2H-silicon carbide [P6_3mc] by r2SCAN => m*_DOS,e 0.58 m_0, valence-band DOS effective mass 1.98 m_0, effective electron mass m_n* in the direction of lowest mass 0.26 m_0, electron effective mass in the heaviest direction 0.43 m_0, abs(E_c↑ − E_c↓) 0.00 eV, smallest separation ΔE_min to the next band for near-edge hole states 0.00 eV [expt.: SiC (α, P63mc): electron mass = 0.6 m_e (averaged effective mass)]
orthorhombic thulium orthochromite by r2SCAN+U+rVV10, without spin-orbit coupling, at 300 K => m*_DOS,e 3.83 m_0, valence-band DOS effective mass 8.34 m_0
magnesium cadmium zinc sulfide (MgCdZn2S4) [I-4] by r2SCAN+rVV10 => m*_DOS,e 0.21 m_0, valence-band DOS effective mass 2.28 m_0, minimum energy separation to the next conduction band for states near the CBM 1.11 eV, effective electron mass m_n* in the direction of lowest mass 0.22 m_0, electron effective mass in the heaviest direction 0.23 m_0, abs(E_c↑ − E_c↓) 0.00 eV
stannite CuZn2GaSe4 by a calculation of effective masses (r2SCAN on HSE06's structure, without spin-orbit coupling) => m*_DOS,e 0.11 m_0, valence-band DOS effective mass 1.07 m_0, average hole effective mass 0.86 m_0, minimum energy separation to the next conduction band for states near the CBM 1.51 eV, effective electron mass m_n* in the direction of lowest mass 0.11 m_0, electron effective mass in the heaviest direction 0.12 m_0